Ca2CdZnSe4 (space group Pmm2) / DFT-HSE06 (remark: doubtful: it includes the strain energy of another functional's geometry) / energy relative to the I-42m order: 5.102 meV/atom
C1 Si5 Sn4 (space group R3m, no. 160), at p = 1.5 GPa / PET-OMat-S (machine-learned potential) / volume: 23.5 Å³ per atom
orthorhombic SiS2 (space group Ibam), -1% uniaxial strain along [001] / SOGGA / computed band gap: 2.85 eV
Ti2Ni2SiGe (space group P21/m), at 8 GPa / DFT-PBEsol (remark: doubtful: the average over energy may be far from the value at the Fermi level itself, and can even change the other way) / density of states within about 0.4 eV of the Fermi level: 0.497 states/eV per atom